Simulation summary

RhAl in Pm-3m, off-center C on the Rh site by r2SCAN meta-GGA (remark: not checked against measurements) → formation energy relative to that of C's most stable site (extreme Rh-rich limit, where a native defect costs no energy) 1.15 eV, formation energy relative to that of C's most stable site (extreme Al-rich limit, where a native defect costs no energy) 0.00 eV, formation energy relative to that of C's most stable site (chemical potentials midway between their two extremes) 0.00 eV